Calculated properties

Crystal & Symmetry & Theory & Largest local moment [μ_B] & Saturation magnetisation μ_0M_s [T] & Absolute DOS spin polarization at EF [%] & Energy advantage of parallel spin alignment over the best alternative arrangement [meV per magnetic atom] \\
\hline
YCoC & P42/mmc & r²SCAN & 1.34 & 0.00 & 0.0 & -70 \\